First-principles data

* α-cristobalite SiO2(101) with 4.9 single silanols per nm², reaction In-O-H* + SiCl4 → In-O-SiCl3* + HCl (next cycle's ligand exchange; following O-H* + InMe3 → O-InMe2* + CH4 and then O-InMe2* + H2O → O-InMe(OH)* + CH4 and then O-InMe(OH)* + H2O → O-In(OH)2* + CH4; the grafted In is bonded to one O and one OH of the surface), 1.63 nm² cell: transition-state theory on r2SCAN+rVV10 (remark: this method missed its lab check on barriers; a lower path may exist; other bonds change too; the starting surface has a lower form) log10 of the rate of crossing the barrier in s⁻¹ (from the gas at 1 Torr, per free site, 100 °C) 2.1, log10 of the rate of crossing the barrier in s⁻¹ (from the gas at 1 Torr, per free site, 200 °C) 1.8, log10 of the rate of crossing the barrier in s⁻¹ (from the gas at 1 Torr, per free site, 300 °C) 1.7, log10 of the rate of crossing the barrier in s⁻¹ (from the gas at 1 Torr, per free site, 400 °C) 1.6, log10 of the rate constant of crossing the barrier in s⁻¹ (from an intermediate, 100 °C) -2.0, log10 of the rate constant of crossing the barrier in s⁻¹ (from an intermediate, 200 °C) 1.0
* H-Ge(100) surface (2×1, 1 H on each dimer atom), etch step (*Ge)2(*GeH)Ge• + CH3F(g) → (*Ge)2(*GeH)GeF + CH3(g) (the dangling bond taking F from CH3F), 1.28 nm² surface cell: transition-state theory on HSE06-D3(BJ)//r2SCAN+rVV10 (remark: this method missed its lab check on barriers; semilocal DFT tends to lower or remove radicals' barriers) log10 of the rate of crossing the barrier in s⁻¹ (from the gas at 1 Torr, per free site, 25 °C) -13.4, log10 of the rate of crossing the barrier in s⁻¹ (from the gas at 1 Torr, per free site, 250 °C) -5.8, log10 of the rate of crossing the barrier in s⁻¹ (from the gas at 1 Torr, per free site, 600 °C) -1.5, log10 of the rate constant of crossing the barrier in s⁻¹ (from the adsorbed state, 25 °C) -7.1, log10 of the rate constant of crossing the barrier in s⁻¹ (from the adsorbed state, 250 °C) 1.5
* clean Si(100) with a buckled-dimer p(2×2) reconstruction, reaction SiH2Cl2 → SiH2Cl* + Cl* (dissociative adsorption), 1.18 nm² supercell: transition-state theory on r2SCAN+rVV10 (remark: this method missed its lab check on barriers; a barrierless path may exist) log10 of the rate of crossing the barrier in s⁻¹ (from the gas at 1 Torr, per free site, 200 °C) 4.3, log10 of the rate of crossing the barrier in s⁻¹ (from the gas at 1 Torr, per free site, 300 °C) 3.7, log10 of the rate of crossing the barrier in s⁻¹ (from the gas at 1 Torr, per free site, 400 °C) 3.3, log10 of the rate constant of crossing the barrier in s⁻¹ (from the adsorbed state, 100 °C) 11.0, log10 of the rate constant of crossing the barrier in s⁻¹ (from the adsorbed state, 200 °C) 11.2, log10 of the rate constant of crossing the barrier in s⁻¹ (from the adsorbed state, 300 °C) 11.3